Computed values

According to r2SCAN+rVV10 with HSE06 band edges, Fm-3m Au(111) on F-43m ErNiSb(110) (remark: this method failed a lab check: a barrier's change between two metals on one substrate; 4f levels left out) has a φBn of 0.214 eV and a φBp of 0.183 eV.
According to r2SCAN+rVV10 with HSE06 band edges, orthorhombic Ca2Si (011) contacted by cubic Cu (100), lattice match 3 (remark: this method failed a lab check: a barrier's change between two metals on one substrate) has a φBn of 0.289 eV and a φBp of 0.387 eV.
According to r2SCAN+rVV10, P63/mmc WS2(0001) on Fm-3m Be2C(111), fit 2 has a W_sep of 0.437 J/m^2, a shortest distance across the interface of 2.83 Å and an interface dipole of 0.768 eV.
According to HSE06 + SOC, the GaAs–AlP heterointerface (substrate: AlP(110)) has a conduction band offset ΔEc (positive if lower in GaAs) of -0.366 eV, a valence band offset ΔEv (positive if lower in AlP) of 1.38 eV, a computed energy gap of GaAs of 1.24 eV and a computed energy gap of AlP of 2.25 eV.